First-principles data

With PBEsol on HSE06 geometries, we obtain for Y replacing Hf neighboring the H interstitial in ordered Hf0.5Zr0.5O2 (space group Pc, no. 7) (polar orthorhombic polymorph, (001) planes occupied alternately by hafnium and zirconium, defect with net charge +1, electron spin 1/2 and symmetry close to C1) a total spin population on the H atoms of 0.00 electrons, a total spin population on the Hf atoms of -0.01 electrons, a total spin population on the O atoms of 1.03 electrons, a total spin population on the Y atoms of 0.00 electrons and a total spin population on the Zr atoms of -0.02 electrons.